{"compound": "W", "space_group": "Im-3m, cubic", "system": "Nb substituting for W at a ⟨100⟩ edge dislocation, Burgers vector b = ⟨100⟩, ξ = ⟨011⟩, glide on (011), linear defect density of 1 per 8.9 Å", "method": "GGA-PBEsol", "d_NN(Nb) in the bulk [Å]": 2.74, "q_Löwdin(Nb), bulk [e]": 0.08}
{"compound": "Mo", "space_group": "Im-3m", "system": "Nb on Mo's site at the 1/2⟨111⟩ screw dislocation, Burgers vector 1/2⟨111⟩, line along ⟨111⟩, one defect per 8.1 Å of line", "method": "GGA-PBEsol", "shortest interatomic distance to Nb at the core [Å]": 2.66, "q_Löwdin(Nb) at the dislocation core [e]": 0.05, "distance of the lowest-energy site from the dislocation core centre [Å]": 2.9, "percentage excess in Voronoi volume at its preferred site in the pristine core [%]": 1.6}